DFT results

DFT-HSE06 run on SnNaBr3 (space group Cmc2_1) finished: computed minimum direct band gap = 3.195 eV, reciprocal of the direction-averaged inverse hole effective mass = 1.221 m0
r2SCAN+D3(BJ)-ATM run on AlCu2Pt (space group C2/m) finished: mean atomic volume = 13.0 Å^3/atom
DFT-HSE06 run on (001)-oriented Cu4Ni4Pd surface (space group I4/mmm), 7.1 Å thick layer finished: net magnetic moment μ = 0.39 μB per atom
MACE-MPA-0 (machine-learned potential) run on Sc6Zr3S2O (space group C2/m) finished: polycrystalline transverse sound velocity = 2.624 km s⁻¹, Debye temperature ΘD from the average sound velocity = 321.5 K
PBEsol+DMFT run on antiperovskite Mn4N, hydrogen at the nitrogen position, on 1 of 7 sublattice sites finished: long-time d-shell moment in the paramagnet (maximum over sites) = 3.862 μB, largest instantaneous d-electron local moment = 3.954 μB
DFT-HSE06 run on Ni2TiHf2 (space group C2/m) finished: electronic DOS in a window of about ±0.4 eV centered on the Fermi energy = 0.761 states/eV per atom
r2SCAN+D3(BJ)-ATM run on IrCa4O6 (space group R-3c) finished: computed HOMO-LUMO energy gap ΔEHL = 0.000 eV
DFT (LDA) run on Sr3Ba3As4P2 (space group P-62m), neutral copper at an interstitial site, pure-element reservoirs, 36-atom supercell (remark: doubtful: it includes the strain energy of another functional's geometry) finished: formation enthalpy = 1.35 eV
AM05 run on MnGeO3 (space group C2/c), Bi substituting for Ge, 1 in 8 (remark: not the ground state) finished: total spin moment per cell = 39 μB, maximum atom-resolved spin moment = 4.471 μB
HISS run on MAX-phase GaTi2C, arsenic at the gallium position, on 1 of 8 sublattice sites finished: electronic DOS in a window of about ±0.4 eV centered on the Fermi energy = 0.238 states/eV per atom
HISS run on In6Pt4Ba (space group I-42m) finished: computed bandgap energy = 0.00 eV
DFT-HSE06 run on NiCoIr2Zr2Hf2 (space group P-4m2) finished: electronic DOS in a window of about ±0.4 eV centered on the Fermi energy = 0.510 states/eV per atom, spin polarisation of the electronic states near the Fermi level = 7.95 %, maximum atom-resolved spin moment = 1.916 μB, energy relative to the composition-weighted average of HfZrIrCo and HfZrIrNi in their F-43m forms = 3.249 meV/atom
DFT-HSE06 run on ZnPd6W (space group P4/mmm), gold at the palladium position (next to 8 Pd, 2 W and 2 Zn), on 1 of 24 sublattice sites finished: electronic DOS in a window of about ±0.4 eV centered on the Fermi energy = 0.332 states/eV per atom
r2SCAN+D3(BJ)-ATM run on Hf2CS (space group R3m) finished: formation energy from the elements = -1.56 eV/atom
OFR2 run on Nb3Ti3Zr, film, in (001) orientation,, around 15 Å in thickness, indices relative to the ordered structure's axes finished: workfunction = 3.30 eV
DFT-HSE06 run on PdFe2Ti3, film, in (110) orientation,, thickness: approx. 8 Å, indexing: ordered cell, substitution: Mn for outermost Fe finished: workfunction = 4.53 eV